Simulation summary

* BaSrNi4Ge2 [P-6m2], (10-11) surface, ending in half a plane of Ni over Ge: r2SCAN vacuum work function 3.98 eV
* C6H6AgN3O4 [P21/c, monoclinic]: r2SCAN+rVV10 exfoliation energy without layer relaxation 38.5 meV/Å^2, interlayer d-spacing of the bulk 7.84 angstrom, closest interlayer contact distance 2.11 angstrom
* tetragonal beta-Bi2O3, zirconium on the bismuth site (Zr_Bi): r2SCAN with HSE06 band edges (+/0) thermodynamic transition level above the valence band edge 2.67 eV, (+/0) thermodynamic transition level below the conduction band edge 0.00 eV
* Cu2O [Pn-3m], Cl on O's site next to Mg on Cu's site: HSE06 (remark: Cl_O–Mg_Cu can rearrange into a lower defect) net spin moment at charge +2 0 μB, net spin moment at charge +1 1 μB, net spin moment at charge -1 1 μB